Computed values

crystal; system; method; remark; result
amorphous Ga-Zn-O with Ga:Zn = 1:2; "Zn atom (bonded to 5 O; 3.61 Å from the defect) at an O vacancy (charge 0; the missing O was bonded to 1 Ga and 2 Zn; nearest metals Ga at 1.5 Å, Zn at 1.5 Å, Zn at 2.1 Å, Ga at 3.2 Å and Zn at 3.4 Å)"; HSE06 on r2SCAN geometries; "such values missed their lab check; a learned potential made the glass"; nuclear quadrupole coupling constant C_Q of ⁶⁷Zn 13.0 MHz
amorphous In-Zn-O with In:Zn = 1:2; Zn atom (bonded to 5 O at 1.94 to 2.45 Å), quenched structure 3, no defects; r2SCAN with semicore states; "such values missed their lab check; a learned potential made the glass"; nuclear quadrupole coupling constant C_Q of ⁶⁷Zn -12.7 MHz
amorphous In-Ga-Zn-O (In:Ga:Zn = 1:3:6); "Zn atom (bonded to 4 O; 3.78 Å from the defect) at an O vacancy holding one H (charge -1; as H on metal; the missing O was bonded to 1 In, 1 Ga and 2 Zn; nearest metals Zn at 1.9 Å, Zn at 2.0 Å, Ga at 2.0 Å, In at 2.2 Å and Zn at 2.8 Å)"; LAK on r2SCAN geometries; "such values missed their lab check; a learned potential made the glass; it may ionize in a larger cell; metals trap two of the electrons, and in HSE06 such forms are almost never as stable as charge +1"; nuclear quadrupole coupling constant C_Q of ⁶⁷Zn 22.5 MHz
amorphous Ga-Zn-O with Ga:Zn = 2:1; Zn atom (bonded to 5 O at 1.93 to 2.37 Å), quenched structure 8, no defects; LAK on r2SCAN geometries; "such values missed their lab check; a learned potential made the glass"; nuclear quadrupole coupling constant C_Q of ⁶⁷Zn 32.2 MHz
amorphous In-Zn oxide (In:Zn = 1:3); Zn atom (bonded to 4 O at 1.90 to 2.03 Å) (the highest in coupling of 4 such), defect-free, quenched sample 5; r2SCAN with semicore states; "such values missed their lab check; a learned potential made the glass"; nuclear quadrupole coupling constant C_Q of ⁶⁷Zn 35.3 MHz
amorphous In-Zn-O with In:Zn = 1:1; "Zn atom (bonded to 5 O; 3.00 Å from the defect) at interstitial H (charge +1; as a hydroxyl; nearest metals In at 2.4 Å, Zn at 2.4 Å, In at 2.7 Å, Zn at 2.7 Å and In at 2.7 Å)"; LAK on r2SCAN geometries; "such values missed their lab check; a learned potential made the glass"; nuclear quadrupole coupling constant C_Q of ⁶⁷Zn -34.8 MHz
amorphous In-Zn-O with In:Zn = 5:1; "Zn atom (with a share of the trapped electrons; neighbours O at 1.94, 1.96 and 2.06 Å; nearest metal In at 2.65 Å; 4.12 Å from the defect) at interstitial H (charge -1; as a hydroxyl; nearest metals In at 2.5 Å, In at 2.6 Å, In at 2.6 Å, In at 2.8 Å and In at 2.9 Å)"; DFT-r2SCAN; "such values missed their lab check; a learned potential made the glass; it may ionize in a larger cell; metals trap two of the electrons, and in HSE06 such forms are almost never as stable as charge +1"; "nuclear quadrupole coupling constant C_Q of ⁶⁷Zn -17.8 MHz; electric field gradient asymmetry parameter 0.21"
amorphous In-Ga-Zn-O (In:Ga:Zn = 2:3:1); "Zn atom (bonded to 4 O; 2.49 Å from the defect) at an O vacancy (charge +2; the missing O was bonded to 2 Ga and 1 Zn; nearest metals Ga at 1.7 Å, Ga at 2.3 Å, Zn at 2.5 Å, Ga at 3.4 Å and Zn at 3.7 Å)"; HSE06 on r2SCAN geometries; "such values missed their lab check; a learned potential made the glass; includes a lasting rearrangement of the glass"; nuclear quadrupole coupling constant C_Q of ⁶⁷Zn -22.9 MHz
amorphous In-Ga-Zn-O (In:Ga:Zn = 2:1:3); "Zn atom (bonded to 4 O; 3.25 Å from the defect) at interstitial H (charge +1; as a hydroxyl; nearest metals In at 2.5 Å, Zn at 2.6 Å, In at 2.6 Å, Zn at 2.7 Å and Zn at 2.8 Å)"; LAK on r2SCAN geometries; "such values missed their lab check; a learned potential made the glass"; nuclear quadrupole coupling constant C_Q of ⁶⁷Zn -21.7 MHz
amorphous In-Ga-Zn-O (In:Ga:Zn = 3:1:1); Zn atom (bonded to 4 O at 1.88 to 2.02 Å), quenched structure 6, no defects; LAK on r2SCAN geometries; "such values missed their lab check; a learned potential made the glass"; nuclear quadrupole coupling constant C_Q of ⁶⁷Zn 22.9 MHz
amorphous In-Ga-Zn-O (In:Ga:Zn = 1:3:2); "Zn atom (bonded to 4 O; 3.86 Å from the defect) at an O vacancy holding one H (charge +1; as H on metal; the missing O was bonded to 2 Ga and 2 Zn; nearest metals Zn at 1.7 Å, Ga at 1.9 Å, Ga at 2.3 Å, Zn at 2.4 Å and Ga at 3.4 Å)"; LAK on r2SCAN geometries; "such values missed their lab check; a learned potential made the glass"; nuclear quadrupole coupling constant C_Q of ⁶⁷Zn 37.3 MHz
amorphous In-Ga-Zn-O (In:Ga:Zn = 2:1:2); Zn atom (bonded to 4 O at 1.92 to 2.03 Å), quenched structure 6, no defects; r2SCAN with semicore states; "such values missed their lab check; a learned potential made the glass"; nuclear quadrupole coupling constant C_Q of ⁶⁷Zn -18.7 MHz